DFT results

first intermediate in the aqueous cleavage of the Si-Si bond of Si(OH)F-Si on an edge of a ten-atom cage cut from silicon and capped with H, as on a (100) face (a cluster model of silicon) by water (helped by NH3), 3 further explicit waters, etchant at 1 mol/L, associative path; at this point: adduct / B3LYP-D4/C-PCM / interatomic distance r(Si-Si) for the bond to the departing group: 2.369 Å
Si, chlorine interstitial neighboring a substitutional arsenic atom (Cl_i–As_Si), net spin 1 μB at charge +1 and 0 μB at charge 0, in a metastable form at charge 0 / r²SCAN (remark: one charge is never the lowest (negative U); such energies were too low in their lab check) / vertical emission energy for radiative capture of an electron by the defect in charge state +1: 0.07 eV / vertical optical transition energy for electron ionization at q = 0: 0.49 eV / E_em^vert (h⁺ capture, initial q = 0): 0.28 eV / E_opt (vertical), hole photoionization to the valence band from charge +1: 0.70 eV